First-principles data

Q: What does DFT-HSE06 give for the C–vacancy complex (C<sub>Si</sub>–V<sub>N</sub>) in β-N<sub>4</sub>Si<sub>3</sub> [P6<sub>3</sub>/m] (N site, CN = 3 (Si), d<sub>avg</sub> = 1.74 Å, M = 0 μB (q = -1), 1 μB (q = -2), metastable at q = -1) (remark: such energies were too low in their lab check)?
A: The vertical photoluminescence energy for electron capture at charge -1 is 1.07 eV, the vertical photoionization energy for electron emission from charge state -2 is 2.79 eV, the vertical luminescence energy for valence-band hole capture, initial defect charge -2 is 2.97 eV and the vertical photoionization energy for hole emission from charge state -1 is 4.70 eV.

Q: What does DFT-HSE06 give for La on Hf's site next to La on Hf's site in monoclinic HfO2 [P21/c] (charge -1, spin 1/2, about C1 symmetry, nucleus: O with 3 Hf at 2.05 to 2.17 Å, 2.8 Å from the atom with the most spin) (remark: this charge is never the stable one)?
A: The isotropic hyperfine parameter a for ¹⁷O is -6.88 MHz, the axial component of the ¹⁷O hyperfine tensor, (A∥ − A<sub>iso</sub>)/2 is -5.63 MHz, the oxygen-17 quadrupole coupling constant (QCC) is 1.40 MHz, the η is 0.67, the net unpaired spin inside the atomic Voronoi polyhedron is 0.031 electrons and the integrated s spin density inside the atomic PAW sphere is 0.001 electrons.